Computed values

When ScNbGe2 (space group Pmn2_1) (on the lattice of ScNbSi2) is calculated with DFT (PBE) (remark: doubtful), the electronic density of states near the Fermi level (within about 0.2 eV) is 0.228 states/eV per atom. We ran DFT (PBE) on Fe3CoMn3 (space group Cm) (+1% biaxial strain in the (100) plane, other dimensions held) (remark: doubtful) and found that its electronic density of states near the Fermi level (within about 0.2 eV) is 1.572 states/eV per atom. When ZrMoN2 (space group R-3m) is calculated with DFT (r2SCAN), the electronic density of states near the Fermi level (within about 0.2 eV) is 0.514 states/eV per atom and the mean carrier speed at the Fermi energy is 4.834 10⁵ m/s. When Li3Ag (space group Fm-3m) (+0.8% biaxial strain in the (001) plane) is calculated with DFT (PBEsol), the electronic density of states near the Fermi level (within about 0.2 eV) is 0.373 states/eV per atom, the mean carrier speed at the Fermi energy is 7.498 10⁵ m/s, the total energy per atom referenced to zero strain is 0.064 meV/atom and the average in-plane stress (σ_xx + σ_yy)/2 (tensile > 0) is 0.127 GPa. We ran DFT (r2SCAN) on SnNbMoSe6 (space group P3m1) and found that its electronic density of states near the Fermi level (within about 0.2 eV) is 0.393 states/eV per atom. We ran DFT (PBEsol) on Cr2Tl (space group I4/mmm) (+1.5% uniaxial strain along [001]) and found that its electronic density of states near the Fermi level (within about 0.2 eV) is 0.933 states/eV per atom, its mean carrier speed at the Fermi energy is 2.964 10⁵ m/s, its total energy per atom referenced to zero strain is 0.581 meV/atom and its uniaxial stress (tension positive) is 0.977 GPa. We ran DFT (PBE) on Hf2GeSn (space group P3m1) and found that its electronic density of states near the Fermi level (within about 0.2 eV) is 1.110 states/eV per atom. When RhAl3 (space group Pm-3m) (+2% uniaxial strain along [111]) is calculated with rev-vdW-DF2, the electronic density of states near the Fermi level (within about 0.2 eV) is 0.315 states/eV per atom, the mean carrier speed at the Fermi energy is 6.369 10⁵ m/s, the total energy per atom referenced to zero strain is 1.827 meV/atom and the uniaxial stress (tension positive) is 1.905 GPa.